DFT (r2SCAN) run on TaPO (space group P21/c) finished: ρ_calc = 8.754 g/cc, average distance from each atom to its closest neighbor = 2.155 angstrom, lattice parameter a = 5.840 angstrom, lattice parameter b = 5.643 angstrom, unit cell dimension c = 5.303 angstrom, conventional unit-cell parameter β = 98.32 deg
PBE+D3(BJ) run on t-Te finished: ρ_calc = 6.673 g/cc, average distance from each atom to its closest neighbor = 2.908 angstrom, lattice parameter a = 4.298 angstrom, unit cell dimension c = 5.955 angstrom, shortest Te nearest-neighbor distance = 2.908 angstrom [measured: density 6.24 g/cm³ (hexagonal-rhombohedral, 293 K), a = 4.46, c = 5.95 Å (trigonal)]
DFT (PBE) run on Cr2SbBi (space group P-6m2) finished: ρ_calc = 8.269 g/cc, average distance from each atom to its closest neighbor = 2.788 angstrom, lattice parameter a = 4.090 angstrom, unit cell dimension c = 6.025 angstrom, mean distance d_avg of the 8 nearest atoms from the Cr site = 2.854 angstrom
DFT (PBE) run on HfTiO4 (space group I41/amd) finished: ρ_calc = 6.517 g/cc, average distance from each atom to its closest neighbor = 1.860 angstrom, lattice parameter a = 6.797 angstrom, unit cell dimension c = 6.405 angstrom, mean distance d_avg of the 4 nearest atoms from the Ti site = 1.810 angstrom [measured: HfTiO4 (Pbcn): density 7.21 g/cm³]
DFT (r2SCAN) run on GaSb (space group Pa-3), at 2 gigapascals finished: ρ_calc = 6.215 g/cc, average distance from each atom to its closest neighbor = 2.616 angstrom, shortest Ga nearest-neighbor distance = 2.616 angstrom [measured: GaSb (F-43m) at ambient pressure: density 5.6137 g/cm³ (single crystal, 298 K)]
DFT (PBEsol) run on Sn3P4 (space group P63/m) finished: ρ_calc = 3.955 g/cc, average distance from each atom to its closest neighbor = 2.516 angstrom, lattice parameter a = 10.70 angstrom, unit cell dimension c = 4.067 angstrom, mean distance d_avg of the 3 nearest atoms from the P site = 2.534 angstrom
DFT (PBEsol) run on Y2Mn2O7 (space group Fd-3m), antiferromagnetic order between adjacent (001) planes finished: ρ_calc = 5.557 g/cc, average distance from each atom to its closest neighbor = 1.965 angstrom
DFT (PBEsol) run on BaSrTi2O6 (space group Fm-3m) finished: ρ_calc = 5.666 g/cc, average distance from each atom to its closest neighbor = 2.132 angstrom, lattice parameter a = 7.876 angstrom, mean distance d_avg of the 6 nearest atoms from the Ti site = 1.969 angstrom
DFT (PBEsol) run on ScIn2Ga3N6 (space group P31m) finished: ρ_calc = 5.959 g/cc, average distance from each atom to its closest neighbor = 1.989 angstrom, lattice parameter a = 5.772 angstrom, unit cell dimension c = 5.485 angstrom, mean distance d_avg of the 4 nearest atoms from the Ga site = 1.993 angstrom
r2SCAN+rVV10 run on Pb2ScNbO6 (space group Pmm2) finished: ρ_calc = 7.837 g/cc, average distance from each atom to its closest neighbor = 2.041 angstrom, lattice parameter a = 4.014 angstrom, lattice parameter b = 8.073 angstrom, unit cell dimension c = 4.239 angstrom, mean distance d_avg of the 5 nearest atoms from the Sc site = 2.068 angstrom
PBE+D3(BJ) run on gamma-CuBr (space group F-43m), started as I-4m2 finished: ρ_calc = 5.283 g/cc, average distance from each atom to its closest neighbor = 2.447 angstrom, lattice parameter a = 5.650 angstrom, shortest Cu nearest-neighbor distance = 2.447 angstrom [measured: density 5.169 g/cm³ (zincblende, single crystal, 300 K, X-ray density), a = 5.691 Å (sphalerite, 298 K)]
DFT (PBEsol) run on RuCuTi2 (space group P4/mmm) finished: ρ_calc = 7.697 g/cc, average distance from each atom to its closest neighbor = 2.630 angstrom, lattice parameter a = 3.054 angstrom, unit cell dimension c = 6.021 angstrom, mean distance d_avg of the 14 nearest atoms from the Ti site = 2.807 angstrom
DFT (r2SCAN) run on B5Al3N8 (space group P3m1) finished: ρ_calc = 3.370 g/cc, average distance from each atom to its closest neighbor = 1.607 angstrom, lattice parameter a = 2.775 angstrom, unit cell dimension c = 18.25 angstrom, mean distance d_avg of the 4 nearest atoms from the B site = 1.650 angstrom
DFT (PBEsol) run on Co5Ni2Cu (space group P3m1) finished: ρ_calc = 9.326 g/cc, average distance from each atom to its closest neighbor = 2.434 angstrom, lattice parameter a = 2.465 angstrom, unit cell dimension c = 16.09 angstrom, mean distance d_avg of the 12 nearest atoms from the Ni site = 2.466 angstrom
DFT (PBEsol) run on InGaTe2 (space group Pmn21) finished: ρ_calc = 6.735 g/cc, average distance from each atom to its closest neighbor = 2.754 angstrom, lattice parameter a = 4.267 angstrom, lattice parameter b = 4.388 angstrom, unit cell dimension c = 11.58 angstrom, mean distance d_avg of the 3 nearest atoms from the Te site = 2.884 angstrom
DFT (PBEsol) run on otavite (CdCO3) finished: ρ_calc = 4.983 g/cc, average distance from each atom to its closest neighbor = 1.495 angstrom, lattice parameter a = 4.960 angstrom, unit cell dimension c = 16.18 angstrom, mean distance d_avg of the 6 nearest atoms from the Cd site = 2.297 angstrom [measured: density 5.0265 g/cm³ (otavite, X-ray), a = 4.92, c = 16.298 Å (calcite type (otavite), 299 K, X-ray diffraction)]
PBE+D3(BJ) run on Pd3Bi2AlI2 (space group I-4m2) finished: ρ_calc = 8.618 g/cc, average distance from each atom to its closest neighbor = 2.834 angstrom, lattice parameter a = 3.752 angstrom, unit cell dimension c = 27.86 angstrom, mean distance d_avg of the 10 nearest atoms from the Bi site = 3.206 angstrom
DFT (r2SCAN) run on PdIn (space group P-6m2) finished: ρ_calc = 10.04 g/cc, average distance from each atom to its closest neighbor = 2.786 angstrom, lattice parameter a = 3.174 angstrom, unit cell dimension c = 4.197 angstrom, mean distance d_avg of the 12 nearest atoms from the Pd site = 2.980 angstrom
DFT (PBEsol) run on MgZn2Te3 (space group P3m1) finished: ρ_calc = 5.011 g/cc, average distance from each atom to its closest neighbor = 2.653 angstrom, lattice parameter a = 4.362 angstrom, unit cell dimension c = 21.63 angstrom, mean distance d_avg of the 4 nearest atoms from the Te site = 2.684 angstrom
DFT (r2SCAN) run on HfZrSnO6 (space group P3m1) finished: ρ_calc = 8.229 g/cc, average distance from each atom to its closest neighbor = 2.185 angstrom, lattice parameter a = 3.554 angstrom, unit cell dimension c = 8.936 angstrom, mean distance d_avg of the 8 nearest atoms from the Sn site = 2.199 angstrom
DFT (PBEsol) run on Pd2RuNiGe2 (space group P-6m2) finished: ρ_calc = 10.49 g/cc, average distance from each atom to its closest neighbor = 2.488 angstrom, lattice parameter a = 4.175 angstrom, unit cell dimension c = 5.430 angstrom, mean distance d_avg of the 3 nearest atoms from the Ru site = 2.411 angstrom
DFT (PBE) run on SnWO5 (space group I4mm) finished: ρ_calc = 4.746 g/cc, average distance from each atom to its closest neighbor = 1.872 angstrom, lattice parameter a = 5.342 angstrom, unit cell dimension c = 9.378 angstrom, mean distance d_avg of the 5 nearest atoms from the Sn site = 2.006 angstrom
DFT (PBE) run on WNbMo2 (space group Fm-3m) finished: ρ_calc = 11.90 g/cc, average distance from each atom to its closest neighbor = 2.769 angstrom, lattice parameter a = 6.395 angstrom, mean distance d_avg of the 8 nearest atoms from the W site = 2.769 angstrom
DFT (PBEsol) run on Ti3VNi2Al6 (space group P2/m) finished: ρ_calc = 4.634 g/cc, average distance from each atom to its closest neighbor = 2.543 angstrom, lattice parameter a = 7.125 angstrom, lattice parameter b = 2.856 angstrom, unit cell dimension c = 8.857 angstrom, conventional unit-cell parameter β = 109.6 deg